DFT results

AM05 gives a sheet of Zn4PbGe3O8 (remark: doubtful: the cell and its end members may not have kept one structure) a mixing energy relative to isostructural ZnPbO2 and ZnGeO2 sheets of -19.41 meV atom⁻¹.